Q: What does r2SCAN meta-GGA give for Ti migration along the hcp Ru (11-21)[1-100] symmetric tilt GB (remark: this method missed its lab check)?
A: The segregation energy, E<sub>seg</sub>, with respect to the most stable bulk site in Ru (negative for attraction) is -0.43 eV.